r²SCAN molecular dynamics gives a PKA on the O sublattice of HfO<sub>2</sub> (monoclinic baddeleyite, a < b < c, β = 99°, PKA coordinated by 3 Hf, 192-atom supercell at 0 K, recoil direction about 3° from [001] and 69° from the direction to a bonded neighbor, impact parameter 1.0 Å to the O atom 2.6 Å ahead) (remark: this method missed its lab check in oxides; may be off, as a trajectory didn't conserve energy well; from the kinematics of one head-on collision with a free atom) a minimum hydrogen ion kinetic energy to reach the recoil threshold for any stable defect of 106 eV, a minimum helium ion kinetic energy to reach the recoil threshold for any stable defect of 37.0 eV, a minimum boron ion kinetic energy to reach the recoil threshold for any stable defect of 24.6 eV, a minimum fluorine ion kinetic energy to reach the recoil threshold for any stable defect of 23.9 eV, a minimum argon ion kinetic energy to reach the recoil threshold for any stable defect of 29.0 eV and a minimum arsenic ion kinetic energy to reach the recoil threshold for any stable defect of 40.9 eV.